Within r2SCAN+U, F₈MoRbSn₂ (space group P-1, triclinic) is found to have an electric field gradient Vzz at Mo of 9.73 ×10²¹ V/m², an asymmetry parameter of the electric field gradient at Mo of 0.18, a Mo quadrupolar coupling magnitude of 5.18 MHz and a maximum molybdenum nuclear quadrupole resonance (NQR) frequency of 1.54 MHz. InS₂Se₂Ta₂ (space group Imm2, orthorhombic) was studied in r2SCAN, where its elastic stiffness C44 equals 10.2 GPa, its elastic stiffness C55 equals 55.0 GPa and its elastic stiffness C66 equals 10.3 GPa.